Simulation summary

With GW (G0W0@PBE), we obtain for hafnium zirconate (space group P-4m2) a calculated band gap E_g of 5.92 eV.
Calculations on Ga4TeSe3 (space group P3m1) (-0.75% strain applied along the [1-100] axis) with HSE06@PBE yield a calculated band gap E_g of 1.17 eV.
With HSE06@PBE, we obtain for Ge2HfSiN4O2 (space group P1) a calculated band gap E_g of 4.26 eV.
With MS2, we obtain for Sc2Ti2O7 (space group Fd-3m) a calculated band gap E_g of 2.69 eV.